Computed values

Task: estimate the r²SCAN+rVV10 with HSE06 band edges result for the Tl(0001)–polar orthorhombic hafnia-structured HfO2(210) interface.
Answer: electron barrier height 2.25 eV

Task: estimate the r²SCAN+rVV10 result for monolayer antimonene on IrO2(110) (remark: the sheet didn't stay whole).
Answer: work per unit area to rigidly separate the interface 2.449 J/m2, monolayer–substrate separation 1.489 angstrom, work function Φ of the contact 5.982 eV and vacuum level shift on adding the 2D layer -1.749 eV

Task: estimate the r²SCAN+rVV10 result for a film of cubic Sr3SnO(100) on tetragonal HfO2(001).
Answer: minimum distance across the interface d_min 2.31 angstrom and interfacial dipole shift -1.25 eV

Task: estimate the r2SCAN meta-GGA result for Ag/β-Ga2O3(-201).
Answer: interface energy per unit area 1.39 J/m2